Nb2Rb2P2S11 (P2_1/m, monoclinic) by r2SCAN+rVV10 → mean Rb Bader volume 28.3 Å3, mean Nb Bader volume 12.6 Å3, mean P Bader volume 9.8 Å3, mean S Bader volume 29.8 Å3
Pd4La2Ge3Sb (P-4m2, tetragonal) by r²SCAN → mean La Bader volume 22.1 Å3, mean Pd Bader volume 20.5 Å3, mean Ge Bader volume 18.4 Å3, mean Sb Bader volume 22.6 Å3
yttrium rhodium oxide (YRh3O6) (Cmmm, orthorhombic) by r²SCAN → mean Y Bader volume 11.9 Å3, mean Rh Bader volume 13.3 Å3, mean O Bader volume 10.7 Å3
MgZrSb2 (P-3m1) by r2SCAN+rVV10 → mean Mg Bader volume 6.6 Å3, mean Zr Bader volume 16.2 Å3, mean Sb Bader volume 39.3 Å3
PdSeS (P3m1, trigonal) by r2SCAN+rVV10 → mean Pd Bader volume 15.0 Å3, mean Se Bader volume 21.0 Å3, mean S Bader volume 19.6 Å3
HfTa2Mn9 (R-3m) by r²SCAN → mean Hf Bader volume 15.2 Å3, mean Ta Bader volume 16.9 Å3, mean Mn Bader volume 13.8 Å3
CaMgNp2O8 (Cmmm) by r2SCAN+U → mean Ca Bader volume 11.4 Å3, mean Mg Bader volume 5.0 Å3, mean Np Bader volume 14.4 Å3, mean O Bader volume 14.5 Å3
intermetallic Mn5Co (Cmmm, orthorhombic) by r²SCAN → mean Mn Bader volume 13.4 Å3, mean Co Bader volume 14.6 Å3